Calculated properties

hexagonal Re₂C (space group P6₃/mmc, #194), neutral C monovacancy, Re-rich case, periodic cell with 24 atoms; SevenNet-l3i5 (machine-learned potential); formation energy 0.97 eV